r²SCAN ΔSCF on HSE06 geometries predicts that an O atom (bonded to 1 Si at 1.67 Å, 1 Ga at 1.87 Å and 1 In at 2.45 Å; at the interface) in a stack of amorphous SiO2 on amorphous InGaZnO4 (remark: atoms' shifts narrowly missed their lab check; one small model of the interface) has an oxygen 1s binding energy minus its average over the interior of the amorphous InGaZnO4 layer of 1.44 eV.
PBEsol ΔSCF on r²SCAN geometries predicts that an Y vacancy (V_Y) in bixbyite yttrium sesquioxide (charge -3, on the Y site with 6 O at 2.28 Å, atom: O with 3 Y at 2.13 to 2.24 Å, 2.6 Å from the defect) (remark: such values missed their lab check) has an O 1s XPS chemical shift relative to the defect-free host of -1.43 eV.
HSE06 ΔSCF on r²SCAN+rVV10 geometries gives an O atom (in C5H13O2Si; bonded to C and Si; accepting an H bond from O; one of 2 alike) of the adsorbed product of the step O-H* + Si(nPr)(OMe)3 → O-Si(nPr)(OMe)2* + MeOH on OH-terminated amorphous SiO2 (4.1 OH nm⁻²) (0.69 nm⁻² coverage) (remark: not checked against measurements; one small patch, and a learned potential made the glass; the surface is metastable, as it has a lower form; the product may have lower forms) a core-level O 1s binding-energy shift (relative to O bonded to C and Si in gaseous Si(nPr)(OMe)3) of 0.73 eV.
HSE06 ΔSCF on r²SCAN+rVV10 geometries gives an O atom (in C5MoO5; bonded to C; O-C 1.14 Å; one of 2 alike) of the adsorbed product of the step Mo(CO)6 → Mo(CO)5* + CO on hydroxylated monoclinic HfO2 (-111) facet with 2.3 terminal OH and 2.3 μ-OH groups per nm² (0.76 nm⁻² coverage) (remark: not checked against measurements; the product may have lower forms) a core-level O 1s binding-energy shift (relative to O bonded to C in gaseous hexacarbonylmolybdenum) of -1.09 eV.